Nb4N3 (I4/mmm), interstitial H, under 1 bar of H2, if no compound forms by RPBE on rescaled r²SCAN geometries (remark: not checked against measurements; beyond the dilute limit, so only a formal value) → log10 of the hydrogen solubility (atoms per host atom) at 100 °C 1.7, log10 of the hydrogen solubility (atoms per host atom) at 400 °C -0.9